Computed values

Compound & Symmetry & System & Theory & Minimum optical phonon frequency ω$_{min}$ at the Γ point (imaginary modes negative) [cm^-1] \\
\hline
lead monotelluride & P6$_{3}$/mmc & -0.8% uniaxial strain parallel to [11-20] & GFN1-xTB (tight binding) & 58.48 \\